DFT results

optB88-vdW predicts that a neutral Ga-on-Se antisite (site 3 of 4) in InGa3Se4 (P3m1) (32-atom cell) (remark: doubtful: the moment doesn't fit the electron count, so bands are partly filled on this k-mesh) has a net μ_spin per cell of 0.779 Bohr magnetons and a maximum spin magnetic moment on a single atom of 0.146 Bohr magnetons. vdW-DF gives P_{O} in anatase-type ZrO2 (1-in-20 replacement) a net μ_spin per cell of 1 Bohr magnetons and a maximum spin magnetic moment on a single atom of 0.707 Bohr magnetons. DFT-PBEsol predicts that Ga substituting for C in SiCO4 (P21) (1 in 4) has a net μ_spin per cell of 1 Bohr magnetons and a maximum spin magnetic moment on a single atom of 0.223 Bohr magnetons. DFT-r2SCAN gives Bi_{Pb} (site 3 of 3) in Pb3ZrTi2O9 (P4mm, #99) (1-in-6 replacement) (remark: doubtful) a net μ_spin per cell of 0.250 Bohr magnetons and a maximum spin magnetic moment on a single atom of 0.059 Bohr magnetons. r2SCAN+rVV10 predicts that Li_{i}^{0} in YPaO4 (I41/amd, #141) (supercell size: 24 atoms) (remark: doubtful) has a net μ_spin per cell of 0.989 Bohr magnetons. DFT-r2SCAN gives Ni_{Zn} in MgZnO2 (P3m1, #156) (1-in-9 replacement) a net μ_spin per cell of 2 Bohr magnetons and a maximum spin magnetic moment on a single atom of 1.620 Bohr magnetons. DFT-r2SCAN predicts that Va_{Sb}^{0} in Al4SbAs3 (P-43m, #215) (supercell size: 32 atoms) (remark: doubtful) has a net μ_spin per cell of 1 Bohr magnetons. DFT-r2SCAN predicts that Co_{Cr} in CuCrS2 (R3m, #160) (doped with 25% cobalt and biaxially strained by +3% in the (0001) plane) has a net μ_spin per cell of 9 Bohr magnetons and a maximum spin magnetic moment on a single atom of 2.782 Bohr magnetons. PW91 gives H_{i}^{0} in CdSnMoO6 (P312, #149) (supercell size: 27 atoms) a net μ_spin per cell of 0.993 Bohr magnetons and a maximum spin magnetic moment on a single atom of 0.295 Bohr magnetons. DFT-PBEsol gives Cr_{Mn} (site 1 of 2) in Mn3O4 (I41/amd, #141) (1-in-12 replacement) a net μ_spin per cell of 13 Bohr magnetons and a maximum spin magnetic moment on a single atom of 4.027 Bohr magnetons. DFT-HSE06 predicts that P substituting for Si (site 4 of 5) in Si5Ge3Sn2 (Cm) (1 in 15) (remark: doubtful) has a net μ_spin per cell of 0.500 Bohr magnetons and a maximum spin magnetic moment on a single atom of 0.027 Bohr magnetons. DFT-r2SCAN gives Va_{Nb}^{0} in Nb2HfO6 (P42/mnm, #136) (supercell size: 36 atoms) (remark: doubtful) a net μ_spin per cell of 0.333 Bohr magnetons and a maximum spin magnetic moment on a single atom of 0.150 Bohr magnetons. DFT (LDA) gives P_{O} in rock-salt CdO (1-in-16 replacement) (remark: doubtful: the moment doesn't fit the electron count, so bands are partly filled on this k-mesh) a net μ_spin per cell of 0.852 Bohr magnetons and a maximum spin magnetic moment on a single atom of 0.167 Bohr magnetons. PBEsol+D3(BJ) gives C substituting for N in GaAl3N4 (P-43m) (1 in 16) a net μ_spin per cell of 1 Bohr magnetons and a maximum spin magnetic moment on a single atom of 0.160 Bohr magnetons. DFT-PBEsol gives Va_{Si}^{0} (site 6 of 7) in Ge5Si7 (P3m1, #156) (supercell size: 36 atoms) (remark: doubtful: the moment doesn't fit the electron count, so bands are partly filled on this k-mesh) a net μ_spin per cell of 0.586 Bohr magnetons and a maximum spin magnetic moment on a single atom of 0.066 Bohr magnetons. SCAN gives Va_{Si}^{0} in SnSiO4 (P-421m, #113) (supercell size: 24 atoms) a net μ_spin per cell of 4 Bohr magnetons and a maximum spin magnetic moment on a single atom of 0.624 Bohr magnetons. DFT-PBEsol predicts that a neutral Ti vacancy in half-Heusler TiCoAs (F-43m) (24-atom cell) has a net μ_spin per cell of 2 Bohr magnetons and a maximum spin magnetic moment on a single atom of 0.539 Bohr magnetons. DFT-r2SCAN predicts that a neutral Bi-on-Se antisite (site 2 of 4) in a sheet of BiSb3Se4Te2 (20-atom cell) has a net μ_spin per cell of 1 Bohr magnetons and a maximum spin magnetic moment on a single atom of 0.169 Bohr magnetons. revPBE+D3(BJ) gives Ga_{P}^{0} in GaAlP2 (P-4m2, #115) (supercell size: 32 atoms) (remark: doubtful: the moment doesn't fit the electron count, so bands are partly filled on this k-mesh) a net μ_spin per cell of 0.889 Bohr magnetons and a maximum spin magnetic moment on a single atom of 0.275 Bohr magnetons. DFT-PBE gives Va_{In}^{0} in InAs (supercell size: 32 atoms) (remark: doubtful) a net μ_spin per cell of 0.495 Bohr magnetons and a maximum spin magnetic moment on a single atom of 0.018 Bohr magnetons. r2SCAN+rVV10 predicts that Sn substituting for As (site 4 of 5) in Al7P2As5 (R3m) (1 in 15) (remark: doubtful: the moment doesn't fit the electron count, so bands are partly filled on this k-mesh) has a net μ_spin per cell of 0.556 Bohr magnetons and a maximum spin magnetic moment on a single atom of 0.069 Bohr magnetons. DFT-PBEsol predicts that As substituting for S in spinel CdAl2S4 (Fd-3m) (6.25% As) (remark: doubtful) has a net μ_spin per cell of 0.330 Bohr magnetons and a maximum spin magnetic moment on a single atom of 0.092 Bohr magnetons. DFT-PBE predicts that C_{N} (next to 4 Ga) in Ga2AlN3 (P3m1, #156) (in-plane biaxial strain of +4.5%, (0001) orientation (pseudocubic {111}), 1-in-12 substitution) (remark: doubtful: the moment doesn't fit the electron count, so bands are partly filled on this k-mesh) has a net μ_spin per cell of 0.516 Bohr magnetons and a maximum spin magnetic moment on a single atom of 0.077 Bohr magnetons. DFT-PBE predicts that Va_{Sn}^{0} (site 1 of 2) in Sn4Ge2HfSiO16 (Fmmm, #69) (supercell size: 24 atoms) has a net μ_spin per cell of 4 Bohr magnetons and a maximum spin magnetic moment on a single atom of 0.397 Bohr magnetons. DFT-PBEsol predicts that Zn_{Li} in ilmenite-type LiNbO3 (R-3, #148) (1-in-8 replacement) (remark: doubtful) has a net μ_spin per cell of 0.070 Bohr magnetons and a maximum spin magnetic moment on a single atom of 0.005 Bohr magnetons. TPSS gives Nb substituting for Sn in SnGeSiN4 (Cc) (1 in 4) a net μ_spin per cell of 0.926 Bohr magnetons and a maximum spin magnetic moment on a single atom of 0.533 Bohr magnetons. DFT-PBE gives Co_{Cu} (12-fold site) in cuprostibite (Cu2Sb) ((001)-oriented, in-plane biaxial strain of -1.5%, 1 of 16 sites doped) (remark: doubtful) a net μ_spin per cell of 0.671 Bohr magnetons and a maximum spin magnetic moment on a single atom of 0.603 Bohr magnetons. rVV10 gives Te substituting for Br in Na4Br3Cl (Pm-3m) (8.33% Te) a net μ_spin per cell of 1 Bohr magnetons and a maximum spin magnetic moment on a single atom of 0.387 Bohr magnetons. PBE+D3(BJ) predicts that Va_{S}^{0} (site 2 of 3) in TiSnS3Se (P3m1, #156) (24-atom supercell at +1.6% (0001) epitaxial strain) (remark: doubtful: the moment doesn't fit the electron count, so bands are partly filled on this k-mesh) has a net μ_spin per cell of 1.87 Bohr magnetons and a maximum spin magnetic moment on a single atom of 0.431 Bohr magnetons. DFT-r2SCAN gives Ti_{Nb} in rhombohedral perovskite KNbO3 (1-in-7 replacement) a net μ_spin per cell of 1 Bohr magnetons and a maximum spin magnetic moment on a single atom of 0.091 Bohr magnetons. DFT-r2SCAN gives Pb_{Sc} in YSc2InN4 (I4/mmm, #139) (1-in-8 replacement) (remark: doubtful: the moment doesn't fit the electron count, so bands are partly filled on this k-mesh) a net μ_spin per cell of 0.863 Bohr magnetons and a maximum spin magnetic moment on a single atom of 0.134 Bohr magnetons. PBE+D3(BJ) gives Va_{Al}^{0} (3-fold site) in Al2CS (Cm, #8) (biaxial ε∥ = -1.6%, (11-20) plane in the ordered lattice's basis, cell size 32 atoms) (remark: doubtful: the moment doesn't fit the electron count, so bands are partly filled on this k-mesh) a net μ_spin per cell of 1.327 Bohr magnetons and a maximum spin magnetic moment on a single atom of 0.506 Bohr magnetons.